| Crystal | Space group | System | Theory | Remark | Result |
|---|---|---|---|---|---|
| trigonal radium cadmium antimonide (RaCd2Sb2) | P-3m1 | (11-20) slab, 12.0 Å film | r2SCAN+SOC | - | electron affinity χ 3.08 eV |
| hexagonal La3Rh2PtSn3 intermetallic | P-62m | - | SevenNet-0 (machine-learned potential) | without LO-TO splitting | highest optical phonon frequency at Γ 159 1/cm |
| monoclinic cobalt thallium indium oxide (Co3TlInO8) | Cm | - | DFT-LDA | - | DOS near EF (about ±0.4 eV) 0.686 states/eV per atom; spin polarization ratio near the Fermi energy -26.09 % |
| hexagonal NaIBr2 | P63/mmc | - | DFT (r2SCAN) | - | calculated lowest direct band-gap energy E_dir 1.426 eV |
| NbMnPt14 | P4/mmm | Pd substituting for Pt (site 1 of 5), 1 in 28 | DFT (r2SCAN) | - | DOS near EF (about ±0.4 eV) 0.939 states/eV per atom; spin polarization ratio near the Fermi energy 6.23 %; net μ_spin per cell 9.232 μB; max. atomic spin moment ms 4.032 μB |
| monoclinic PbCdSn2Se2S2 | C2/m | - | MS-PBEl | doubtful | directionally averaged hole effective mass (harmonic mean) 0.233 m_e |
| tetragonal scandium bismuth oxide (Sc2BiO2) | I4/mmm | - | DFT (r2SCAN) | - | volume 17.1 Å3/atom |
| rhombohedral SnSb2Te4 | R-3m | vanadium substitutional on antimony, 1 in 8 | rVV10 | - | max. atomic spin moment ms 2.230 μB |
| tetragonal Ru2CoAl3 intermetallic | P4/mmm | (101) slab, 8.4 Å film | hybrid DFT (HSE06) | - | spin polarization ratio near the Fermi energy 11.28 %; max. atomic spin moment ms 1.656 μB |
| tetragonal Y5CuIn4 intermetallic | P4/mmm | - | DFT (PBEsol) | - | minimum optical phonon frequency ω_min at the Γ point (imaginary modes negative) 42.58 1/cm |
| La2SiO5 | P21/c | Sc substituting for La (8-fold site), 1 in 8 | SevenNet-l3i5 (machine-learned potential) | - | substitution energy E_sub 1.52 eV |
| monoclinic ordered Sn0.5Ge0.5Te | C2 | neutral antisite germanium on the tin sublattice (site 3 of 3), 36-atom cell | hybrid DFT (HSE06) | - | calculated largest Eg near the Fermi energy 0.517 eV; calculated energy gap between occupied and unoccupied states 0.517 eV |
| tetragonal Nb5CrMn4 intermetallic | P4/mmm | (101) slab, 11.9 Å film | r2SCAN+rVV10 | - | total magnetic moment per atom 0.50 Bohr magnetons per atom |
| rhombohedral Sc4Pt2AuAg intermetallic | R-3m | neutral platinum vacancy, 32-atom cell, from the pure elements | DFT (PBEsol) | - | formation energy E_f 2.99 eV |
| cubic CrAl7 intermetallic | Fm-3m | neutral chromium vacancy, 32-atom cell, Al-rich | mBEEF | - | formation energy E_f 0.33 eV |
| MgCuSb | P63mc | - | MS0 | doubtful: it includes the strain energy of another functional's geometry | formation energy -0.26 eV/atom |
| hexagonal LaPt2Ga intermetallic | P63/mmc | (10-10) slab, 15.2 Å film | hybrid DFT (HSE06) | - | work function 3.61 eV |
| cubic SmTl intermetallic | Pm-3m | - | LDA (VWN) | - | total magnetic moment per atom 2.98 Bohr magnetons per atom |
| ZrRhPdAl | I-4m2 | - | r2SCAN+rVV10 | doubtful: it includes the strain energy of another functional's geometry | formation energy -0.90 eV/atom |
| orthorhombic Sr2Bi3 intermetallic | Pnna | (001) slab, 9.9 Å film | HSEsol | doubtful: it includes the strain energy of another functional's geometry | surface energy 0.68 J m-2 |
| orthorhombic ordered NiGe0.25Si0.75 | Cmc21 | aluminum substitutional on silicon (next to 6 Ni and 2 Si), 8.33% Al | SCAN+rVV10 | - | DOS near EF (about ±0.4 eV) 0.264 states/eV per atom |
| orthorhombic yttrium silver selenide (Y2AgSe) | Cmcm | (001) slab, 6.2 Å film | HISS | doubtful: it includes the strain energy of another functional's geometry | surface energy 1.03 J m-2 |
| rhombohedral cadmium tin oxide (CdSnO3) | R-3c | - | DFT (r2SCAN) | - | formation energy -1.64 eV/atom |
| monoclinic yttrium copper selenide (YCuSe2) | P21/c | strontium substitutional on yttrium, 1 in 8 | vdW-DF-C09 | doubtful: it includes the strain energy of another functional's geometry | substitution energy E_sub 0.93 eV |
| monoclinic Tl2TeCl2Br4(001) slab | C2/m | 12.1 Å film | hybrid DFT (HSE06) | - | average nearest-neighbour interatomic distance 2.770 angstrom; height difference between the highest and lowest nuclei in the film 9.812 angstrom; minimum interatomic distance 2.462 angstrom |
| monoclinic TaW2Mo8 intermetallic | C2/m | - | DFT-LDA | doubtful: it includes the strain energy of another functional's geometry | formation energy -0.04 eV/atom |
| La2Ru2Ga | C2/c | - | hybrid DFT (HSE06) | - | calculated energy gap 0.00 eV |
| NaGe6 | Cmcm | - | HSE03 | - | calculated energy gap 0.00 eV |
| hexagonal Hf6MnSn2 intermetallic | P-62m | gallium substitutional on tin, 1 in 6 | TM | - | DOS near EF (about ±0.4 eV) 0.868 states/eV per atom |
| monoclinic rubidium silver telluride (RbAg3Te2) | C2/m | (110) slab, 8.7 Å film | hybrid DFT (HSE06) | - | calculated lowest direct band-gap energy E_dir 1.522 eV |
| monoclinic Cs2In2As2O(010) slab | C2/m | 10.8 Å film | hybrid DFT (HSE06) | - | calculated lowest direct band-gap energy E_dir 1.557 eV |
| cubic KTaO3 | - | rhenium substitutional on tantalum, 1 in 7 | DFT (r2SCAN) | - | net μ_spin per cell 2 μB; max. atomic spin moment ms 1.394 μB |